First-principles data

Task: estimate the r2SCAN+rVV10 shifted to the HSE06 gap result for Rb4Ce3US8 (R-3m).
Answer: ordinary refractive index at 589 nm 2.07 and c-axis refractive index at 589 nm 2.14

Task: estimate the r²SCAN result for ScHf2P2 (P4/mbm).
Answer: plasma energy 2.14 eV, root-mean-square Fermi velocity 2.78 ×10⁵ m/s, product of resistivity and mean free path 31.5 ×10⁻¹⁶ Ω m², minimum plasma frequency 1.55 eV, plasma frequency along the direction where it is highest 2.99 eV and ρ_0λ along the best axis 16.4 ×10⁻¹⁶ Ω m²

Q: What does r²SCAN give for Ag2Ga3Al (C2/m)?
A: The reflectance at 450 nm is 75 %, the reflectance at 550 nm is 77 %, the reflectance at 633 nm is 75 % and the reflectance at 650 nm is 75 %.

Q: What does r2SCAN+rVV10 shifted to the HSE06 gap give for MnScInTe3 (Cmcm, #63)?
A: The RI (long-wavelength limit) is 3.37, the electronic dielectric constant is 11.4, the index of refraction at 589 nm is 4.53, the long-wavelength Δn is 0.106, the birefringence Δn at 589 nm is 0.284 and the direct absorption onset at α = 1 μm⁻¹ is 1.51 eV.

Task: estimate the r²SCAN result for Ag5Te4 (P-1, #2).
Answer: average QTAIM atomic volume of Ag 20.4 Å3 and average QTAIM atomic volume of Te 29.9 Å3

Q: What does r²SCAN give for EuCu2 (Imma, #74)?
A: The C11 is 107 GPa, the C12 is 45.7 GPa, the C13 is 56.8 GPa, the C22 is 80.7 GPa, the C23 is 36.9 GPa and the C33 is 91.9 GPa.

Task: estimate the HSE06 result for KAtCl4 (I4/mcm).
Answer: calculated direct gap E_g^dir 3.31 eV, bandgap calculated with spin–orbit coupling (SOC) 3.40 eV and calculated direct gap E_g,dir with spin-orbit coupling included 3.42 eV

Task: estimate the r2SCAN+rVV10 result for ZrSnTe4 (Cmc2_1, #36).
Answer: formation energy from the elements -0.64 eV/atom

Task: estimate the r2SCAN+rVV10 result for C9H18Cl2N6OS (P-1, #2).
Answer: number of 2p electrons per carbon atom in filled states 2.6, band center ε_2p − E_VBM of occupied C states -5.46 eV, number of 1s electrons per hydrogen atom in filled states 0.6, band center ε_1s − E_VBM of occupied H states -6.25 eV, number of 2p electrons per oxygen atom in filled states 5.0 and band center ε_2p − E_VBM of occupied O states -4.36 eV

Q: What does r2SCAN+rVV10 give for K3CeU2Se6 (C2/m)?
A: The Ce spin moment magnitude (with SOC) is 1.09 μB, the U spin moment magnitude (with SOC) is 2.52 μB and the total spin moment M_spin with spin–orbit coupling (SOC) is 6.77 μB per formula unit.

Q: What does r2SCAN+rVV10 give for Rb3InBi2 (Ibam, #72)?
A: The average QTAIM atomic volume of Rb is 34.8 Å3, the average QTAIM atomic volume of In is 27.9 Å3 and the average QTAIM atomic volume of Bi is 64.8 Å3.

Q: What does r2SCAN shifted to the HSE06 gap give for Ca2O(SO4) (C2/m, #12)?
A: The direct absorption onset at α = 1 μm⁻¹ is 5.20 eV, the calculated offset of the absorption onset above the band gap is 0.22 eV, the direct absorption onset at α = 10 μm⁻¹ is 7.23 eV, the α_direct at λ = 589 nm is 0.00 per μm and the ideal solar cell efficiency for a 0.5 μm thick absorber with direct absorption only is 0.0 %.

Task: estimate the r²SCAN result for Sc3In2 (R-3m, #166).
Answer: V_zz(In) 11.4 ×10²¹ V/m², quadrupole asymmetry parameter for indium 0.00, magnitude of C_Q(In) 212 MHz and position of the highest-frequency peak in the indium NQR spectrum 35.4 MHz

Task: estimate the r²SCAN result for ordered Ag2Ga2.5Al0.5 (P2/m, #10).
Answer: number of 3p electrons per aluminum atom in filled states 1.9 and occupied Al 3p band centre relative to E_F -5.14 eV

Q: What does r²SCAN give for Ba8PdAu2In (P2/m, #10)?
A: The Fermi-level DOS including spin-orbit effects is 0.95 per eV per atom.

Q: What does r2SCAN+U give for NiFeO(PO4) (Pnma, #62)?
A: The average QTAIM charge of Ni is 1.38 e, the average QTAIM charge of Fe is 1.97 e, the average QTAIM charge of P is 3.90 e and the average QTAIM charge of O is -1.45 e.